With HSE06, we obtain for the (10-10) surface of hexagonal In2La6Sb (P-62m) (t_film = 7.5 Å) a computed E_gap of 0.0 eV.

Calculations on the (010) surface of monoclinic CuBSSe (Cc) (t_film = 3.6 Å) with HISS yield a computed E_gap of 3.3 eV.